Simulation summary

Crystal  Case  Method  Remark  Result
pristine ZrN(100)  ordered monolayer of the carboxylic acid C7H6O2 (R-COOH → RCOO* + ½ H2, R = phenyl), surface density 4.77 molecules per nm², 2 in each cell  r2SCAN+rVV10 on rev-vdW-DF2 geometries  this kind of calculation missed its lab check; such changes were mostly too negative  work function difference (coated minus uncoated) -0.13 eV
clean Ru(10-10) single-crystal surface  ordered monolayer of the amine C6H7N (R-NH2 → RNH2*, R = phenyl), surface density 4.36 molecules per nm², 2 in each cell  r2SCAN+rVV10 on rev-vdW-DF2 geometries  this kind of calculation missed its lab check; such changes were mostly too negative  work function difference (coated minus uncoated) -2.18 eV
clean Cu(110) single-crystal surface  ordered monolayer of the phosphonic acid C6H7O3P (R-PO(OH)2 → RPO3H* + ½ H2, R = phenyl), surface density 4.46 molecules per nm², 2 in each cell  r2SCAN+rVV10 on rev-vdW-DF2 geometries  this kind of calculation missed its lab check; such changes were mostly too negative; a thicker slab binds a little more weakly; a proton has passed between the heads, so the equation gives their average form  work function difference (coated minus uncoated) -1.31 eV
clean Al(111) single-crystal surface  ordered monolayer of the thiol C10H5F17S (R-SH → RS* + ½ H2, R = 1H,1H,2H,2H-perfluorodecyl), surface density 3.63 molecules per nm², 1 in each cell  rev-vdW-DF2  this kind of calculation missed its lab check; such changes were mostly too negative; a thicker slab binds a little more weakly  work function difference (coated minus uncoated) 0.48 eV
clean Ag(111) single-crystal surface  ordered monolayer of the alkyne C12H5F17 (R-C≡CH → RCC* + ½ H2, R = 1H,1H,2H,2H-perfluorodecyl), surface density 2.78 molecules per nm², 1 in each cell  r2SCAN+rVV10 on rev-vdW-DF2 geometries  this kind of calculation missed its lab check; such changes were mostly too negative  work function difference (coated minus uncoated) 0.29 eV
(111)-oriented germanium passivated with one hydrogen atom on each topmost atom  ordered monolayer of the alkene C10H20 (Ge-H* + R-CH=CH2 → Ge-CH2CH2R*, R = octyl), surface density 3.61 molecules per nm², 1 in each cell  BEEF-vdW on rev-vdW-DF2 geometries  this kind of calculation missed its lab check; such changes were mostly too negative  work function shift ΔΦ on coating (vacuum-level step, excluding band bending) -0.72 eV
clean Ir(111) single-crystal surface  ordered monolayer of the alcohol C10H5F17O (R-OH → RO* + ½ H2, R = 1H,1H,2H,2H-perfluorodecyl), surface density 2.62 molecules per nm², 1 in each cell  optB88-vdW on rev-vdW-DF2 geometries  this kind of calculation missed its lab check; such changes were mostly too negative; noisy by about 0.05 eV  work function difference (coated minus uncoated) -0.28 eV
clean Rh(111) single-crystal surface  ordered monolayer of the amine C4H11N (R-NH2 → RNH2*, R = butyl), surface density 4.6 molecules per nm², 2 in each cell  optB88-vdW on rev-vdW-DF2 geometries  this kind of calculation missed its lab check; such changes were mostly too negative; noisy by about 0.05 eV  work function difference (coated minus uncoated) -3.12 eV
bare tetragonal SrTiO3(001), SrO-ended  ordered monolayer of the amine C8H19N (R-NH2 → RNH2*, R = octyl), surface density 4.95 molecules per nm², 3 in each cell  rev-vdW-DF2  this kind of calculation missed its lab check; such changes were mostly too negative  work function shift ΔΦ on coating (vacuum-level step, excluding band bending) -0.54 eV
pristine GaN(10-10)  ordered monolayer of the phosphonic acid C7H9O3P (R-PO(OH)2 → RPO3H* + H*, R = benzyl, H* on a surface anion), surface density 4.06 molecules per nm², 2 in each cell  r2SCAN+rVV10 on rev-vdW-DF2 geometries  this kind of calculation missed its lab check; such changes were mostly too negative; protons moved, so the layer isn't quite the equation's product  work function shift ΔΦ on coating (vacuum-level step, excluding band bending) 0.73 eV
(-111) face of bare monoclinic ZrO2  ordered monolayer of the thiol C6H5F9S (R-SH → RS* + H*, R = 1H,1H,2H,2H-perfluorohexyl, H* on a surface anion), surface density 2.25 molecules per nm², 1 in each cell  r2SCAN+rVV10 on rev-vdW-DF2 geometries  this kind of calculation missed its lab check; such changes were mostly too negative  work function shift ΔΦ on coating (vacuum-level step, excluding band bending) -0.35 eV
pristine NiAl(110)  ordered monolayer of the alkyne C14H26 (R-C≡CH → RCC* + ½ H2, R = dodecyl), surface density 3.46 molecules per nm², 2 in each cell  r2SCAN+rVV10 on rev-vdW-DF2 geometries  this kind of calculation missed its lab check; such changes were mostly too negative  work function difference (coated minus uncoated) -1.50 eV